First-principles data

Sr2HfTiO6 (I4/m), +3.6% biaxial strain in the (001) plane, other dimensions held by PBE → CBM effective mass 0.79 mₑ